First-principles data

| crystal | system | method | remark | total ionisation cross section σ_ion for 10 eV electrons [Å²] | total ionisation cross section σ_ion for 12 eV electrons [Å²] | total ionisation cross section σ_ion for 15 eV electrons [Å²] | total ionisation cross section σ_ion for 20 eV electrons [Å²] | total ionisation cross section σ_ion for 30 eV electrons [Å²] | total ionisation cross section σ_ion for 50 eV electrons [Å²] |
|---|---|---|---|---|---|---|---|---|---|
| gaseous SiMe3(iPr) | name: isopropyltrimethylsilane | binary-encounter-Bethe (BEB) theory on G0W0 levels//ωB97X-D3(BJ) | not checked against measurements | 0.0133 | 0.579 | 2.77 | 8.17 | 15.7 | 21.4 |
| gaseous LaH(OMe)2 | name: hydridodimethoxolanthanum | binary-encounter-Bethe (BEB) theory on G0W0 levels//ωB97X-D3(BJ) | not checked against measurements | 0.541 | 1.88 | 3.78 | 7.33 | 12.0 | 16.0 |